## O at the bcc Mo Σ5(001) twist boundary, interstitial segregant, 1.01 atoms/nm² of boundary
r2SCAN + Landauer transport results
remark: this method missed its lab check on pure metals' clean boundaries; may not be converged
excess specific resistance relative to the clean boundary: 0.060 fΩ m²
specific resistance (resistance × area): 1.17 fΩ m²
mean reflection coefficient for electrons: 59.2 %
specific Landauer conductance (per unit area): 0.5049 ×10¹⁵ S/m²

## interstitial-site C at the 86° asymmetric boundary joining (8 -9 1 5) and (4 -3 -1 -15) grain surfaces in Ru (hcp), site no. 17 of 84 in order of increasing energy from a machine-learning potential, 0.97 solutes per nm²
PBEsol + Landauer transport results
remark: the same calculation in r2SCAN missed its lab check on pure metals' clean boundaries
excess specific resistance relative to the clean boundary: -0.015 fΩ m²
specific resistance (resistance × area): 0.800 fΩ m²
electron reflection coefficient R (mean), (8 -9 1 5) side incidence: 53.7 %
electron reflection coefficient R (mean), (4 -3 -1 -15) side incidence: 59.6 %
specific Landauer conductance (per unit area): 0.7077 ×10¹⁵ S/m²

## substitutional Ni on the Mo site at the (112)[1-10] symmetric tilt grain boundary of C11b MoSi2, 2.44 solute atoms/nm²
LAK + Landauer transport results
remark: the same calculation in r2SCAN missed its lab check on pure metals' clean boundaries; may not be converged; sensitive to the cell, as the crystal has few channels
excess specific resistance relative to the clean boundary: 23.1 fΩ m²
specific resistance (resistance × area): 39.5 fΩ m²
mean reflection coefficient for electrons: 82.1 %
specific Landauer conductance (per unit area): 0.02081 ×10¹⁵ S/m²

## Ta segregated at the fcc Rh Σ5 (310)[001] symmetric tilt GB, substituted for Rh, areal solute concentration 1.09 atoms/nm²
LAK + Landauer transport results
remark: the same calculation in r2SCAN missed its lab check on pure metals' clean boundaries; may not be converged
excess specific resistance relative to the clean boundary: 0.039 fΩ m²
specific resistance (resistance × area): 0.542 fΩ m²
mean reflection coefficient for electrons: 56.3 %
specific Landauer conductance (per unit area): 1.040 ×10¹⁵ S/m²